Computed values

| formula | symmetry | case | functional | remark | work function [eV] |
|---|---|---|---|---|---|
| orthorhombic hafnium zirconium nitride (HfZr2N) | Immm | (0 1 0) facet, slab thickness = 8.8 Å | LDA | - | 3.06 |
| cubic AuGa2 intermetallic | Fm-3m | (1 1 1) facet, slab thickness = 14.0 Å | r2SCAN+rVV10 | doubtful | 4.40 |
| Ni2PTe2 | P63/mmc | sheet, 2 layers | HSE06+D3(BJ) | - | 4.46 |
| tantalum nitride (Ta4N5) | - | thin (100)-oriented layer, around 14 angstroms thick, outermost nitrogen swapped out for oxygen | HSE06 | - | 2.98 |
| hexagonal strontium ruthenium oxide (SrRu2O6) | P6_3/mcm | (10-11) facet, slab thickness = 8.3 Å | PBEsol | - | 4.75 |
| Pd2Au8Ag | - | (110) film, about 8 Å thick (on the ordered crystal's own axes), with Ni for the outermost Au | PBEsol | - | 5.07 |
| iron nickel telluride (FeNiTe) | - | substitutional manganese on the iron site in a sheet, site fraction 1/8 | r2SCAN | - | 4.21 |
| triclinic niobium silver fluoride (Nb2AgF12) | P-1 | free-standing 2D crystal, 1-layer | r2SCAN+D3(BJ) | - | 8.64 |